Computed values

At the r2SCAN meta-GGA level, Ag7Au3Ga [P3m1] shows a B0 of 102 GPa.